When the reaction Si-OH + H2O → Si-OH + H2O of one molecule with one Si-OH bond in amorphous SiO2 with one OH group per six Si atoms (Si36O75H6 model) (attack at Si in 4-fold O coordination, leaving O attached to 1 H and 1 Si with a bond angle of 120°, at one 1.61 Å bond selected for a low-energy TS) is calculated with r2SCAN on r2SCAN+rVV10 geometries (remark: barely checked against measurements; the glass is a bond-switching model; probably about 0.2 eV too low, to judge by coupled cluster on molecules), the saddle-point energy (isolated molecule + pristine glass taken as zero) is 0.81 eV and the barrier height from the molecule's lowest-energy configuration adjacent to the bond is 1.47 eV.

When the reaction [C2H5O]* + Mo(CO)6 → [C2H5O]Mo(CO)5* + CO at a full inhibitor layer of ethanol (bound by EtOH + OH* → C2H5O* + H2O; 5.4 per nm²) on amorphous Al2O3 with 7.2 OH per 100 Å² of surface (1.11 nm² supercell) is calculated with HSE06-D3(BJ)//r2SCAN+rVV10 (remark: not checked against measurements; one patch of a glass that a learned potential made; the slab has a lower form), the ETS relative to the separated reactants is 1.18 eV, the activation energy Ea referenced to the adsorbed state is 1.78 eV, the reaction energy before product desorption, relative to the separated reactants is 1.16 eV and the reaction energy including product desorption, relative to the separated reactants is 1.19 eV.